WMo2S4TeSe, nanosheet / PET-OMat-S (machine-learned potential) / energy of mixing from WMo2S4Se2 and WMo2S4Te2 as such sheets 5.397 meV/atom